When Pd8GaGe2 (space group Immm) is calculated with optB88-vdW (remark: doubtful: it includes the strain energy of another functional's geometry), the ΔE_f is -0.42 eV atom⁻¹. When the (10-10) surface of Zr2VC (space group P63/mmc) (11.1 Å film) is calculated with r²SCAN (remark: doubtful), the work function Φ is 3.60 eV. We ran GGA-PBEsol on a neutral H interstitial in Ca6RuO8 (space group I4/mmm) (30-atom cell) and found that its net magnetic moment of the simulation cell (spin only) is 3 Bohr magnetons and its maximum local spin moment is 1.123 Bohr magnetons. When oxygen incorporated on the arsenic sublattice (O_{As}) in chalcopyrite SnCdAs₂ (O doping level: 25%) is calculated with optB86b-vdW, the calculated HOMO-LUMO gap is 0.000 eV. When NiY₆SiGe (space group P6̄, hexagonal) is calculated with GGA-PBEsol, the mean atomic volume is 23.8 Å3/atom. When the (110) surface of ScNiSn (space group F-43m) (10.8 Å film) is calculated with LDA, the work function Φ is 3.79 eV. We ran HSE on antimony incorporated on the silicon sublattice (Sb_{Si}) (site 2 of 2) in SiO₂ (space group Cc, monoclinic) (substitution level 1/12) and found that its energy of substitution is 6.69 eV. We ran GGA-PBEsol on VHfSi₂O₇ (space group C2, monoclinic) and found that its maximum local spin moment is 2.284 Bohr magnetons. When the (1 0 0) face of Nb₂Ta₂Ti (space group C2/m, monoclinic) (20.0-Å-thick slab) is calculated with LDA, the work function Φ is 3.65 eV. We ran HSE on ZrHg₃Se₂Br₆ (space group P2₁/c, monoclinic) and found that its calculated bandgap energy is 3.09 eV. When zirconium incorporated on the calcium sublattice (Zr_{Ca}) in In₄Ni₂MgCa (space group Amm2, orthorhombic) (substitution level 1/4) is calculated with PET-MAD-S 1.6 (machine-learned potential), the energy of substitution is 0.37 eV. We ran LDA on a neutral missing tellurium atom (V_{Te}) (site 1 of 3) in a sheet of Sb₄Se₃Te₃ (20-atom host supercell) (remark: doubtful) and found that its electron affinity (EA) is 4.89 eV.